{"formula": "BaW2O6", "sg": "Cmcm", "xc": "r2SCANh", "average volume per atom [Å^3/atom]": 13.9}
{"formula": "Cu3Au13", "sg": "Amm2", "xc": "DFT-r2SCAN", "total magnetic moment per atom [Bohr magnetons per atom]": 0.00}
{"formula": "orthorhombic scandium monogermanide", "sg": "Cmcm", "xc": "r2SCAN, from the Fermi surface", "⟨ħω_p⟩ [eV]": 4.01}
{"formula": "orthorhombic ordered CdSn0.5Ge0.5N2", "sg": "Pmn21", "xc": "DFT-r2SCAN", "lattice thermal conductivity κa at 300 K from r2SCAN BTE calculations [W m⁻¹ K⁻¹]": 26.88, "component of the lattice thermal conductivity tensor along b at 300 K (DFT-r2SCAN, BTE) [W m⁻¹ K⁻¹]": 19.78, "phonon thermal conductivity along the c axis at 300 K from r2SCAN Boltzmann transport calculations [W m⁻¹ K⁻¹]": 26.32, "phonon mean free path at which the normalized cumulative κL reaches 0.5 (BTE with r2SCAN, T = 300 K) [nm]": 250.4, "r2SCAN-BTE orientationally averaged lattice thermal conductivity at 300 K in the isotopically pure limit [W m⁻¹ K⁻¹]": 25.84, "fractional four-phonon contribution to the inverse lifetime of heat-carrying phonons at 300 K from Boltzmann transport theory at the r2SCAN level [%]": 5.8}
{"formula": "(101) orthorhombic elemental sulfur surface", "sg": "Pnnm", "xc": "r2SCAN+rVV10", "valence band maximum below the vacuum level [eV]": 6.16}
{"formula": "hexagonal TmMn6Ga2Sn4 intermetallic", "sg": "P6/mmm", "xc": "DFT-r2SCAN", "volumetric mass density [g/cm3]": 7.90, "decomposition energy (negative if stable) [meV/atom]": 7, "density of states at the Fermi level [per eV per atom]": 0.60}
{"formula": "Cu2MgSiSeS3", "sg": "Cm", "case": "(111) surface", "xc": "DFT-r2SCAN", "surface energy [J/m²]": 0.56}
{"formula": "calcium metagermanate wollastonite", "sg": "P-1", "case": "gap: HSE06, wavelength: 589, thickness: 500", "xc": "DFT-r2SCAN", "calculated Kane energy at the minimum direct band gap [eV]": 0.55}